Compound; Symmetry; System; Method; Remark; Result
4H-silicon carbide; -; complex of a scandium atom occupying a silicon lattice site and a native carbon interstitial, 4H polytype, charge -2, spin 1/2, on the quasi-cubic site of Si, about Cs symmetry, nucleus: C with 1 C at 1.39 Å, 2 Si at 1.73 to 1.86 Å and 1 Sc at 2.11 Å, part of the defect and with the most spin, mean of 2 alike; PBEsol on HSE06 geometries; -; "¹³C isotropic hyperfine parameter a_iso 14.0 MHz; anisotropic ¹³C HFC A_aniso (A∥ = A_iso + 2A_aniso) 20.9 MHz; Voronoi spin population of the atom 0.231 electrons"
carbon; Fd3̄m; substitutional tungsten atom, charge +1, spin 1/2, about D2d symmetry, nucleus: C with 4 C at 1.52 to 1.54 Å, 5.06 Å from the atom with the most spin, mean of 8 alike; r2SCAN on HSE06 geometries; in a test radical the isotropic part was over 25% off the all-electron value; "¹³C isotropic hyperfine parameter a_iso 1.62 MHz; anisotropic ¹³C HFC A_aniso (A∥ = A_iso + 2A_aniso) 0.18 MHz"